Simulation summary

compound, symmetry, case, functional, remark, result, experiment
Ba7 Mn4 O15, "P21/c, #14", -, r2SCAN+U, -, V/N 15 Å^3/atom, -
Ag2 Mg5 Sb4(110) surface, "I-4, #82", -, r²SCAN, -, γ_surf 0.5 J/m2, -
Ga1 Sb1 Se1, "P-3m1, #164", -, r2SCAN+rVV10, without spin-orbit coupling, calculated band gap Eg 0.1 eV, -
Mn1 Pt2 Sc1, "P4/mmm, #123", -, r²SCAN, -, magnetic moment per atom 0.0 μB/atom, -
CuScO2 (copper scandium oxide), "R-3m, #166", "temperature: 300, mass of: Cu, mass: 16.0", "Boltzmann equation in PET-MAD, on a structure that the potential relaxed and DFT didn't, with Cu's mass set to 16", -, "relative coherence contribution to the lattice thermal conductivity at 300 K (BTE, machine-learned potential, mass of one element modified) 0.61 %; 4ph share of the total scattering rate of heat-carrying phonons at 300 K (phonon BTE with an ML potential, mass substitution on one element) 12.4 %; phonon MFP at 50% κL accumulation at 300 K from the MLIP-based BTE with the atomic mass of one element modified 98.8 nm; lattice thermal conductivity along the a axis at 300 K from the Boltzmann transport equation using a machine learning interatomic potential, with the mass of one element altered 23.55 W/(m·K); κL along b at 300 K (BTE, MLIP, one element's mass modified) 23.55 W/(m·K); c-axis lattice thermal conductivity κl at T = 300 K from Boltzmann transport with a machine-learning force field (MLFF) and a modified mass for one atomic species 34.58 W/(m·K)", -
Zr7TiNb8O24N8, P1, -, HSE06, -, E_f -2.6 eV atom⁻¹, -
C2 Mo2 Ti1, "P-3m1, #164", -, r²SCAN, -, V/N 11 Å^3/atom, -
Ag1 In1 S4 Zn2, "I-4, #82", carriers: holes, HSE06, -, minimum effective mass of holes over all directions at the HSE06 level 0.83 m₀; mh* in the heaviest direction (HSE06) 0.98 m₀; HSE06 hole DOS mass 1.74 m₀; assured DOS mass md* for holes from HSE06 1.74 m₀; valence band complexity factor Nv*K* from HSE06 2.8; assured HSE06 complexity factor for holes 2.8, -
infinite-layer SrFeO2, "P4/mmm, #123", -, r2SCAN+U, -, E_f -2.3 eV atom⁻¹, -
As6 Be1 Zn8, "Cmm2, #35", -, r²SCAN, -, magnetic moment per atom 0.0 μB/atom, -
Se3 Te3(01-12) surface, "R-3, #148", -, r2SCAN+rVV10, -, γ_surf 0.2 J/m2, -
Sc3Ga4O10, R-3m, -, r²SCAN, -, V/N 12 Å^3/atom, -
NbOF3, Cc, -, "r2SCAN, of the electrons alone, at long wavelengths", -, birefringence magnitude 0.282; refractive index 1.722, -
GdYH2O2, P4/nmm, -, HSE06, -, calculated band gap Eg 3.2 eV, -
NaTiO2, P63/mmc, -, r²SCAN, -, E_f -2.7 eV atom⁻¹, -
Ca2 Ge1 La1 N1, "P4/mbm, #127", -, r²SCAN, -, magnetic moment per atom 0.0 μB/atom, -
Be1 Co3 Si4, "R-3m, #166", -, linear response in r2SCAN, -, dimensionless e-ph coupling constant 0.37, -
H1 Te1 Th1, "P4/nmm, #129", -, "r2SCAN, intrinsic part, bands filled at 300 K", -, r2SCAN SHC -26 ħ/e S/cm; r²SCAN intrinsic SHC for a spin current polarized along its flow direction 17 ħ/e S/cm, -
Co6 Fe1 Ni1, "Fm-3m, #225", -, r²SCAN, -, density 8.91 g/cm³; decomposition energy ΔEd (compound minus competing phases) 66 meV per atom; crystal binding energy relative to isolated atoms 4.71 eV atom⁻¹; electronic DOS g(EF) 0.61 per eV per atom, -
Ge1 O13 Pb2 Ta4, "P1, #1", -, r²SCAN, -, density 7.96 g/cm³; decomposition energy ΔEd (compound minus competing phases) 17 meV per atom; crystal binding energy relative to isolated atoms 6.49 eV atom⁻¹, -
Al1 Ga2 Ni1 Pd2, "P212121, #19", spin-unpolarized, r²SCAN, -, E_f -0.6 eV atom⁻¹, -
CaSiAs2, Pna21, -, r²SCAN, -, bulk modulus B 51 GPa, -
Ga4 Ge7 K4 Sn12, "P-43n, #218", temperature: 300, Boltzmann equation in r2SCAN, -, "r2SCAN BTE lattice thermal conductivity at 300 K, averaged over x, y and z 1.14 W/(m·K); κ_lat along the lowest-conductivity axis (T = 300 K, BTE, r²SCAN) 1.14 W/(m·K); max-to-min anisotropy ratio of the phonon thermal conductivity at 300 K from r²SCAN BTE calculations 1.00; average frequency-normalised phonon broadening at 300 K at the r2SCAN level 4.4 %; off-diagonal fraction κOD/κL at 300 K (BTE, r2SCAN) 21.05 %", -
In3 S2 Se2, "R-3m, #166", -, r2SCAN+rVV10, -, spectral width of the transparent region above the lowest plasmon frequency 0.65 eV; photon-energy span of the hyperbolic band 0.91 eV; C*ab 9; L* 55; a* -1; CIE 1976 colour parameter b* -9, -
Cd2 N3 Ta1, "Cmc21, #36", -, r²SCAN, -, calculated Kane energy parameter of the lowest vertical band-to-band transition 0.03 eV; calculated optical absorption edge minus bandgap 0.76 eV, -
Nb2 Se1 Tc1, "P4/nmm, #129", -, r²SCAN, -, modulus of rigidity 35 GPa; Young's modulus E 92 GPa, -
SbS2, P21/c, -, r2SCAN+rVV10, -, magnetic moment per atom 0.0 μB/atom, -
Ba2BiZnO6, Fm-3m, -, r²SCAN, -, V/N 14 Å^3/atom, -
As1 C1 F7 O1, "P-1, #2", -, rev-vdW-DF2, -, V/N 14 Å^3/atom, -
Cr1 O6 Te1 Y1, "P-31c, #163", -, r2SCAN+U, -, magnetic moment per atom 0.0 μB/atom, -
F21 Hf3 Lu1 Zn3, "P4212, #90", -, PBE0, -, V/N 17 Å^3/atom, -
GeSe, Pbam, -, optB86b-vdW, -, E_f -0.2 eV atom⁻¹, "GeSe (Pnma): formation enthalpy -50.3 kJ/mol (298.15 K, fluorine combustion calorimetry)"